- Al₂AsBi (I4̄2d, no. 122): HSE calculated band gap 1.35 eV
- SrLaCuGa (F-43m): PET-MAD-S 1.6 (machine-learned potential) longitudinal speed of sound in a polycrystal 3.400 km/s, transverse speed of sound in a polycrystal 1.721 km/s, elastic Debye temperature 193.3 K
- Cu₄KP₃ (R3̄m, no. 166): r²SCAN density of states within about 0.2 eV of the Fermi level 0.440 states/eV per atom
- Zn2Ga2Sn2Sb5As (C2): r²SCAN mean distance from the As site to its 4 nearest neighbours 2.621 Å
- Ag₂AlSiZn₄ (P6̄m2, no. 187): HSE12s density of states within about 0.2 eV of the Fermi level 0.260 states/eV per atom
- rhombohedral praseodymium aluminate: HSE (remark: doubtful) calculated band gap 4.71 eV
- La₂Sc (Cmcm, no. 63): HISS (remark: doubtful: it relaxed to a cell whose proportions differ from the given one's by over 8%) density of states within about 0.4 eV of the Fermi level 1.243 states/eV per atom
- CdHgZn2Te4 (R3m): r²SCAN calculated band gap 0.65 eV
- In₃O₆Sc (R3̄, no. 148), constrained to the Y₃ScO₆ lattice: r2SCAN+D3(BJ) (remark: without LO-TO splitting) highest zone-center phonon frequency 592 cm⁻¹
- C₂InTi₄Zn (P6̄m2, no. 187): r²SCAN density 5.715 g/cm³, mean distance to the nearest neighbour 2.320 Å, lattice constant a 3.089 Å, lattice constant c 13.92 Å, mean distance from the C site to its 6 nearest neighbours 2.113 Å
- TiNbPtAl5 (Pmm2): GGA-PBEsol elastic Debye temperature 484.9 K
- gallium nitride (P4₂/mnm, no. 136): HSE calculated band gap 3.19 eV [measured: GaN (hexagonal, P63mc): band gap = 3.5 eV (0 K)]